Calculated properties

Calculations on SrZn2GaAl in I4mm with r2SCAN meta-GGA yield an absorption cross section per particle volume (C_abs/V) for a small sphere immersed in water, 400 to 700 nm of 15 μm²/μm³ and an absorption cross section per particle volume (C_abs/V) for a small sphere immersed in water, 700 to 1350 nm of 7.5 μm²/μm³.
With r2SCAN meta-GGA, we obtain for Au10Al2Bi in Fmmm an absorption cross section per particle volume (C_abs/V) for a small sphere immersed in water, 400 to 700 nm of 19 μm²/μm³ and an absorption cross section per particle volume (C_abs/V) for a small sphere immersed in water, 700 to 1350 nm of 2.9 μm²/μm³.
Calculations on LaScZn2Ga2 in P-3m1 with r2SCAN meta-GGA yield an absorption cross section per particle volume (C_abs/V) for a small sphere immersed in water, 400 to 700 nm of 15 μm²/μm³ and an absorption cross section per particle volume (C_abs/V) for a small sphere immersed in water, 700 to 1350 nm of 6.7 μm²/μm³.
With r2SCAN meta-GGA, we obtain for Sc8CP3S3 in R-3m an absorption cross section per particle volume (C_abs/V) for a small sphere immersed in water, 400 to 700 nm of 12 μm²/μm³ and an absorption cross section per particle volume (C_abs/V) for a small sphere immersed in water, 700 to 1350 nm of 16 μm²/μm³.
With r2SCAN meta-GGA, we obtain for filled skutterudite LaRu4P12 an absorption cross section per particle volume (C_abs/V) for a small sphere immersed in water, 400 to 700 nm of 4.4 μm²/μm³ and an absorption cross section per particle volume (C_abs/V) for a small sphere immersed in water, 700 to 1350 nm of 1.7 μm²/μm³.
With r2SCAN meta-GGA, we obtain for NiCuSb4 in P2_1/c an absorption cross section per particle volume (C_abs/V) for a small sphere immersed in water, 400 to 700 nm of 9.3 μm²/μm³ and an absorption cross section per particle volume (C_abs/V) for a small sphere immersed in water, 700 to 1350 nm of 2.8 μm²/μm³.
Calculations on LaPd4Ge in Cmmm with r2SCAN meta-GGA yield an absorption cross section per particle volume (C_abs/V) for a small sphere immersed in water, 400 to 700 nm of 20 μm²/μm³ and an absorption cross section per particle volume (C_abs/V) for a small sphere immersed in water, 700 to 1350 nm of 4.8 μm²/μm³.
Calculations on AgAu2SnTe4 in I-42m with r2SCAN+rVV10 yield an absorption cross section per particle volume (C_abs/V) for a small sphere immersed in water, 400 to 700 nm of 13 μm²/μm³ and an absorption cross section per particle volume (C_abs/V) for a small sphere immersed in water, 700 to 1350 nm of 11 μm²/μm³.
With r2SCAN+rVV10, we obtain for MgGaBi2 in P4/mmm an absorption cross section per particle volume (C_abs/V) for a small sphere immersed in water, 400 to 700 nm of 9.9 μm²/μm³ and an absorption cross section per particle volume (C_abs/V) for a small sphere immersed in water, 700 to 1350 nm of 3.4 μm²/μm³.
Calculations on CoRhSi in P4/nmm with r2SCAN meta-GGA yield an absorption cross section per particle volume (C_abs/V) for a small sphere immersed in water, 400 to 700 nm of 12 μm²/μm³ and an absorption cross section per particle volume (C_abs/V) for a small sphere immersed in water, 700 to 1350 nm of 5.2 μm²/μm³.
Calculations on YHfCu10 in Pmmm with r2SCAN meta-GGA yield an absorption cross section per particle volume (C_abs/V) for a small sphere immersed in water, 400 to 700 nm of 24 μm²/μm³ and an absorption cross section per particle volume (C_abs/V) for a small sphere immersed in water, 700 to 1350 nm of 3.7 μm²/μm³.
With r2SCAN meta-GGA, we obtain for RuRhInSn in Pmmm an absorption cross section per particle volume (C_abs/V) for a small sphere immersed in water, 400 to 700 nm of 16 μm²/μm³ and an absorption cross section per particle volume (C_abs/V) for a small sphere immersed in water, 700 to 1350 nm of 6.0 μm²/μm³.
Calculations on Hf6RuAs2 in P-62m with r2SCAN meta-GGA yield an absorption cross section per particle volume (C_abs/V) for a small sphere immersed in water, 400 to 700 nm of 14 μm²/μm³ and an absorption cross section per particle volume (C_abs/V) for a small sphere immersed in water, 700 to 1350 nm of 4.3 μm²/μm³.
With r2SCAN meta-GGA, we obtain for Pt2InBi2 in P2_1/m an absorption cross section per particle volume (C_abs/V) for a small sphere immersed in water, 400 to 700 nm of 17 μm²/μm³ and an absorption cross section per particle volume (C_abs/V) for a small sphere immersed in water, 700 to 1350 nm of 4.5 μm²/μm³.
Calculations on Sc2HfRu3 in P4/mmm with r2SCAN meta-GGA yield an absorption cross section per particle volume (C_abs/V) for a small sphere immersed in water, 400 to 700 nm of 12 μm²/μm³ and an absorption cross section per particle volume (C_abs/V) for a small sphere immersed in water, 700 to 1350 nm of 9.7 μm²/μm³.
Calculations on Au2Sn in Pnma with r2SCAN meta-GGA yield an absorption cross section per particle volume (C_abs/V) for a small sphere immersed in water, 400 to 700 nm of 11 μm²/μm³ and an absorption cross section per particle volume (C_abs/V) for a small sphere immersed in water, 700 to 1350 nm of 2.4 μm²/μm³.
With r2SCAN meta-GGA, we obtain for Pd2Pt5Cu2 in C2/m an absorption cross section per particle volume (C_abs/V) for a small sphere immersed in water, 400 to 700 nm of 14 μm²/μm³ and an absorption cross section per particle volume (C_abs/V) for a small sphere immersed in water, 700 to 1350 nm of 2.5 μm²/μm³.
With r2SCAN meta-GGA, we obtain for Ca2PdAg in P4/mmm an absorption cross section per particle volume (C_abs/V) for a small sphere immersed in water, 400 to 700 nm of 46 μm²/μm³ and an absorption cross section per particle volume (C_abs/V) for a small sphere immersed in water, 700 to 1350 nm of 3.9 μm²/μm³.
With r2SCAN meta-GGA, we obtain for BaPd2H4 in I4_1/a an absorption cross section per particle volume (C_abs/V) for a small sphere immersed in water, 400 to 700 nm of 28 μm²/μm³ and an absorption cross section per particle volume (C_abs/V) for a small sphere immersed in water, 700 to 1350 nm of 11 μm²/μm³.
Calculations on HfZrAg4 in P4/mmm with r2SCAN meta-GGA yield an absorption cross section per particle volume (C_abs/V) for a small sphere immersed in water, 400 to 700 nm of 17 μm²/μm³ and an absorption cross section per particle volume (C_abs/V) for a small sphere immersed in water, 700 to 1350 nm of 4.9 μm²/μm³.
With r2SCAN meta-GGA, we obtain for Tb2Cu2In in P4/mbm an absorption cross section per particle volume (C_abs/V) for a small sphere immersed in water, 400 to 700 nm of 19 μm²/μm³ and an absorption cross section per particle volume (C_abs/V) for a small sphere immersed in water, 700 to 1350 nm of 6.1 μm²/μm³.
With r2SCAN meta-GGA, we obtain for Cr2AlSi3 in P4mm an absorption cross section per particle volume (C_abs/V) for a small sphere immersed in water, 400 to 700 nm of 5.1 μm²/μm³ and an absorption cross section per particle volume (C_abs/V) for a small sphere immersed in water, 700 to 1350 nm of 3.0 μm²/μm³.
With r2SCAN meta-GGA, we obtain for Y3RhGa3Ge2 in P-62m an absorption cross section per particle volume (C_abs/V) for a small sphere immersed in water, 400 to 700 nm of 10 μm²/μm³ and an absorption cross section per particle volume (C_abs/V) for a small sphere immersed in water, 700 to 1350 nm of 2.7 μm²/μm³.
With r2SCAN meta-GGA, we obtain for BaAuInAl2 in I4mm an absorption cross section per particle volume (C_abs/V) for a small sphere immersed in water, 400 to 700 nm of 17 μm²/μm³ and an absorption cross section per particle volume (C_abs/V) for a small sphere immersed in water, 700 to 1350 nm of 6.0 μm²/μm³.